Calculated properties

ScPd6Au2 in P42/mnm, 197Au Mössbauer spectrum by DFT (r2SCAN) => quadrupole splitting ΔEQ of Au -0.99 mm/s, Vzz(Au) -9.28 ×10²¹ V/m², ηQ(Au) 0.11
Co1 Ga2 Mn1 in I4/mmm by DFT (r2SCAN) => product of resistivity and electron mean free path along the least favourable axis 46.7 ×10⁻¹⁶ Ω m²
Au1 Mn1 P1 Sr1 in P4/nmm by DFT (r2SCAN) => Vzz(Au) 41.2 ×10²¹ V/m², ηQ(Au) 0.00, abs(CQ) for Au 544 MHz, frequency of the uppermost Au NQR line 272 MHz
Ir1 Sn1 Te1 in P21/c, recoil-free γ-ray resonance absorption by iridium-193 by DFT (r2SCAN) => quadrupole splitting ΔEQ of Ir 2.19 mm/s, Vzz(Ir) 14.1 ×10²¹ V/m², ηQ(Ir) 0.22
MoTe2 on ZnPS3 by r2SCAN+rVV10 => interlayer dipole step 0.065 eV
Au1 La2 Pd1 Rh1 in P21/m, recoil-free γ-ray resonance absorption by gold-197 by DFT (r2SCAN) => quadrupole splitting ΔEQ of Au 2.55 mm/s, Vzz(Au) 23.9 ×10²¹ V/m², ηQ(Au) 0.14
CaAuIn3 in I4mm by DFT (r2SCAN) => Vzz(Au) -15.4 ×10²¹ V/m², ηQ(Au) 0.00
Ba3 O9 Sc4 in R-3m, chlorine-for-oxygen substitution, site 18h at 0.16 0.84 0.78, in the growth that favours it most by r2SCAN with HSE06 band edges (remark: further charges may be stable) => defect formation energy at mid-gap 0.96 eV
Ca5PdPt2 in I4/mcm by DFT (r2SCAN) => Vzz(Pt) -19.6 ×10²¹ V/m², ηQ(Pt) 0.07
Ca1 Cl8 Fe2 Rb1 in C2/m by hybrid DFT (HSE06) => calculated band gap 0.28 eV
In1 Sb1 Se1 in Pm by r2SCAN+rVV10 and r2SCAN => effective mass of the hole polaron 0.88 m0
Co1 Pt1 Ti1 Zn1 in F-43m by r2SCAN + SOC => orbital moment of Co for c-axis magnetisation 0.038 μB, orbital moment of Pt for c-axis magnetisation 0.027 μB, orbital moment of Co for a-axis magnetisation 0.040 μB